Computed values

| Compound | Space group | Functional | Formation energy per atom [eV/atom] |
|---|---|---|---|
| Y2AgGe | Amm2 | GGA-PBEsol | -0.64 |